DFT results

Calculations on Sr_Ta in ferroelectric LiTaO3 with r2SCAN meta-GGA (remark: this charge state isn't settled) yield a distance from the Sr atom to its nearest neighbour, O (charge -3) of 2.27 Å and a displacement of the Sr atom from the lattice site (charge -3) of 0.16 Å.